Simulation summary

Crystal; Symmetry; Case; Theory; Remark; Result
AlI adsorbed on Al/Cu-terminated θ-CuAl2(101); -; -; rev-vdW-DF2; this method missed its lab check on binding energies; "ΔG of adsorption at 200 °C and a pressure of 10 Pa, harmonic adsorbate model -0.79 eV; ΔG of adsorption at 300 °C and a pressure of 10 Pa, harmonic adsorbate model -0.55 eV; ΔG of adsorption at 400 °C and a pressure of 10 Pa, harmonic adsorbate model -0.31 eV"
amorphous In-Ga-Zn oxide (In:Ga:Zn = 1:3:6); -; "Zn atom (bonded to 4 O; 3.51 Å from the defect) at interstitial H (charge -1; as H on metal; nearest metals Ga at 1.6 Å, Ga at 2.0 Å, Ga at 2.9 Å, In at 3.0 Å and Zn at 3.3 Å)"; HSE06 on r²SCAN geometries; "such values missed their lab check; a learned potential made the glass; usually not the lowest form at this charge"; ⁶⁷Zn quadrupolar coupling constant C_Q 26.5 MHz
HF2⁻ attack, with NH4⁺ present, on the B-O bond of the BSG cluster B(OH)F-OSi(OH)3 in water; -; 3 additional explicit water molecules, 1 M preassociated etchant, associative pathway; LC-ωPBE-D3(BJ)/SMD//B3LYP-D4; "this method missed its lab check; rough, as its top isn't a saddle"; "activation free energy at 25 °C (largest rise from the reactants or any earlier minimum, on or off the pathway) 56.1 kJ mol⁻¹; decadic logarithm of the Eyring–Polanyi rate per bond in s⁻¹ at 25 °C with the pre-formed etchant complex at 1 mol dm⁻³ 3.0"
amorphous In-Zn mixed oxide with a molar In-to-Zn ratio of 2:1; -; "O atom (bonded to 3 In and 1 Zn; 3.38 Å from the defect) at an O vacancy (charge +2; the missing O was bonded to 3 In; nearest metals In at 2.0 Å, In at 2.0 Å, In at 2.2 Å, In at 3.4 Å and In at 3.4 Å)"; HSE06 on r²SCAN geometries; "such values missed their lab check; a learned potential made the glass"; ¹⁷O quadrupolar coupling constant C_Q 5.18 MHz
HfN; Fm-3m; under (111)[11-2] shear, all other stress components relaxed; r²SCAN; past the first instability in r2SCAN; separation of the hafnium–nitrogen neighbours most extended by the load when sheared to 49% strain 2.716 angstrom
breaking of the Si-O bond in a cluster model of SiO2, SiF3-OSiH3, on reaction with F⁻ in the aqueous phase; -; A-type (associative) path, +1 explicit H2O, 1 M etchant; PBE0-D3(BJ)/SMD//B3LYP-D4; "this method missed its lab check; with so few waters the barrier may be far off"; "activation free energy at 25 °C (largest rise from the reactants or any earlier minimum, on or off the pathway) 73.2 kJ mol⁻¹; log10 of the Eyring rate constant per bond (s⁻¹) at 25 °C and 1 M etchant 0.0"
InAlP2 (space group P-4m2) in which Zn replaces 6.25% of the In atoms (6.8×10²⁰ cm⁻³); -; ordered alloy, periodically repeated neutral dopants, lattice constants fixed at the undoped r2SCAN values, no SOC; TASK on r²SCAN geometries; not checked against measurements; "EV − EF 0.208 eV; Fermi level position below the conduction band minimum 2.771 eV"
interstitial O2 in amorphous Ga-Zn-O (Ga:Zn = 1:5); -; averaged over sites lining the voids; HISS + transition-state theory with r²SCAN prefactors; "a learned potential made the glass; not checked against measurements; it may sooner change its charge at most sites; a lower hop is often missed; one hop doesn't show how mobile it is"; "common logarithm of the O2 jump rate over the lowest barrier, per second, 100 °C, charge state 0 -12.2; common logarithm of the O2 jump rate over the lowest barrier, per second, 250 °C, charge state 0 -5.1; common logarithm of the O2 jump rate over the lowest barrier, per second, 400 °C, charge state 0 -1.2"
reaction of SiH3N(CH3)2 with PH3 to form CH3N(CH3)SiH2PH2 and H2 in the gas phase; -; -; ωB97X-D3(BJ); -; "d(Si–P) of the new bond in the first product 2.25 angstrom; Mayer bond order of the new Si-P bond in the first product 1.05; Hirshfeld atomic charge of silicon in product 1 0.30 e; interatomic distance for the second product's new H-H bond 0.76 angstrom; second-product Mayer bond order for the new H-H bond 1.00"
Be:HfO2 in the non-polar Pbcn phase, with Be on 3.12% of cation sites and compensating V_O on 1.56% of O sites; -; in-plane lattice fixed to the polar phase's (001) plane at 0% biaxial strain, most stable orientation of this phase, one Hf31BeO63 special quasirandom structure; r²SCAN+rVV10; -; "unit-cell volume per cation site 36.71 Å3; average biaxial film stress σf (compressive negative) 5.0 GPa"
clean amorphous Al2O3 surface; -; recoil ejection of O from the surface, primary knock-on atom O, 0.71 Å deeper than the outermost atom, 3 O–Al bonds to the slab, directed along the normal toward vacuum, 1.11 nm² cell, 0 K; HSE06 on r²SCAN geometries; "not checked against measurements; a learned potential made the glass"; neutral O removal energy at frozen geometry 8.83 eV
gaseous CCl3I; -; name: trichloroiodomethane; G0W0@ωB97X-D3(BJ)//ωB97X-D3(BJ); -; binding energy of the occupied level numbered 7 from the HOMO, degenerate sets counted once 19.8 eV
rutile SnO2; P42/mnm; Cd on Sn's site, net spin 2 μB at charge 0 and 1 μB at charge -1; DD-r²SCAN; such values missed their lab check; "emission bandwidth at 0 K for electron capture by a center of charge 0 0.43 eV; full width at half maximum of the emission band at 0 K for hole capture at charge -1 0.44 eV"
bare tetragonal W2N(001), of the β-Mo2N type; -; in the lower form that is left once adsorbed OH is removed; r²SCAN+rVV10; "the clean slab may have lower forms; the surface is metastable, as it has a lower form"; work function Φ 3.88 eV
Ga2O3 in the amorphous phase; -; "O atom (neighbours Ga at 1.83 Å (which has 4 O), Ga at 1.88 Å (4 O), Ga at 1.90 Å (4 O); 3.37 Å from the defect) at an O vacancy holding one H (charge -1; as H on metal; the missing O was bonded to 3 Ga; nearest metals Ga at 1.9 Å, Ga at 2.0 Å, Ga at 2.2 Å, Ga at 3.0 Å and Ga at 3.2 Å)"; r²SCAN; "not checked against measurements; a learned potential made the glass; metals trap two of the electrons; without the cell's charged background, about 0.2 eV higher per unit of positive charge; with the core hole its sign may differ"; "initial-state O 1s core-level shift (CLS) from the mean O binding energy in the defect-free film 0.35 eV; O 1s binding energy shift without final-state effects, relative to the same atom in the absence of the defect 0.65 eV"
the reactant complex of the gas-phase abstraction Ta(CH3O)5 + NH2 → Ta(CH3O)4(HCHO) + NH3; -; doublet; ωB97X-D3(BJ); -; net spin population on the first reactant fragment 0.24
amorphous Ga-Zn mixed oxide with a molar Ga-to-Zn ratio of 5:1; -; "Ga atom (bonded to 4 O; 3.42 Å from the defect) at an O vacancy (charge 0; the missing O was bonded to 3 Ga; nearest metals Ga at 1.5 Å, Ga at 1.6 Å, Ga at 2.3 Å, Ga at 3.4 Å and Ga at 3.4 Å)"; LAK on r²SCAN geometries; "such values missed their lab check; a learned potential made the glass"; ⁷¹Ga quadrupole coupling constant (C_Q) 16.5 MHz
amorphous In-Zn oxide (In:Zn = 1:2); -; O atom (bonded to 1 In and 2 Zn at 1.92 to 2.07 Å), defect-free, quenched sample 3; r²SCAN with semicore states; "such values missed their lab check; a learned potential made the glass"; ¹⁷O quadrupolar coupling constant C_Q 4.43 MHz
Al/Rh-terminated RhAl(110) with N at the transition state for inward diffusion; -; end states: most stable surface site and most stable subsurface site down to 2.15 Å, moving atom: the most weakly adsorbed of 4 N per cell (5.3 nm⁻²), others remain adsorbed; rev-vdW-DF2; the highest saddle may be that of a move along the surface; "Δz of N from the topmost clean-surface atoms (positive outward) 1.32 angstrom; minimum N–Al interatomic distance 1.85 angstrom; minimum N–Rh interatomic distance 1.88 angstrom; shortest distance from this nitrogen atom to another nitrogen atom of the layer 3.05 angstrom; q_Bader(N) -1.15 e"
amorphous In-Ga mixed oxide with a molar In-to-Ga ratio of 1:5; -; O atom (bonded to 1 In and 3 Ga at 1.90 to 2.26 Å), quenched, defect-free, sample ID 7; r²SCAN with semicore states; "such values missed their lab check; a learned potential made the glass; the sign means little, as η is near 1"; ¹⁷O quadrupolar coupling constant C_Q -2.49 MHz
amorphous Ga-Zn mixed oxide with a molar Ga-to-Zn ratio of 1:2; -; "Zn atom (bonded to 4 O; 3.00 Å from the defect) at interstitial H (charge -1; as H on metal; nearest metals Zn at 1.6 Å, Zn at 2.0 Å, Zn at 2.7 Å, Zn at 2.9 Å and Zn at 3.0 Å)"; HSE06 on r²SCAN geometries; "such values missed their lab check; a learned potential made the glass; usually not the lowest form at this charge; includes a lasting rearrangement of the glass"; ⁶⁷Zn quadrupolar coupling constant C_Q 39.1 MHz
α-cristobalite SiO2(101) with 4.9 single silanols per nm²; -; "reaction O-Zr(NEtMe)3* + H2O + H2O → O-Zr(NEtMe)2(OH)* + HNEtMe + H2O (co-reactant's ligand exchange; following O-H* + Zr(NEtMe)4 → O-Zr(NEtMe)3* + HNEtMe; the grafted Zr is bonded to one O and one OH of the surface), 1.63 nm² cell"; HSE06-D3(BJ)//r²SCAN+rVV10; "r2SCAN+rVV10 missed its lab check on barriers; a barrierless path may exist; other bonds change too"; "energy barrier relative to the adsorbed reactants 0.54 eV; energy of the transition state with respect to the infinitely separated reactants -0.74 eV; Ea,rev (from adsorbed products) 1.25 eV; effective barrier with desorption included (largest climb from any state to a later one along the reaction path) 0.54 eV"
monoclinic HfO2(-111), initially bare, with 6.9 HBr per nm² added; -; recoil ejection of HBr from the surface, HBr given 0.3131 eV along the outward surface normal as one unit, without covalent bonds to the substrate, Br the outermost atom, 1.31 nm² cell, T = 0 K, one MD run; r²SCAN molecular dynamics; -; "kinetic energy of the HBr centre-of-mass motion normal to the surface after 61.3 fs 0.25 eV; kinetic energy of the HBr centre-of-mass motion normal to the surface after 131.8 fs 0.17 eV; kinetic energy of the HBr centre-of-mass motion normal to the surface after 220.3 fs 0.11 eV"
amorphous phase of In-Ga-Zn-O with 1:1:2 cation stoichiometry; -; "O atom (bonded to 3 In and 1 Zn; 3.12 Å from the defect) at an O vacancy holding two H (charge +2; as one H on metal and a hydroxyl; the missing O was bonded to 1 Ga and 2 Zn; nearest metals Ga at 1.9 Å, Zn at 2.0 Å, Zn at 2.5 Å, Ga at 3.3 Å and Zn at 3.4 Å)"; HSE06 on r²SCAN geometries; "such values missed their lab check; a learned potential made the glass"; ¹⁷O quadrupolar coupling constant C_Q 3.16 MHz